Crystal & System & Theory & Remark & Shortest O–O bond length [Å] & O-O bond length (max) [Å] & Δz above the uppermost heavy atom of the adsorbate-free surface [Å] \\
\hline
SiO₂(101) (α-cristobalite, single SiOH: 4.9 nm⁻²) & O atom (in C4H10GaO3; bonded to 2 O) of the adsorbed product of the step O-GaEt2* + O3 → O-GaEt(CH2CH2-OOOH)* (earlier: GaEt3 binds at O-H and loses Et as C2H6), 0.61 nm⁻² coverage & r2SCAN+rVV10 & the product may have lower forms & 1.43 & 1.44 & 2.3 \\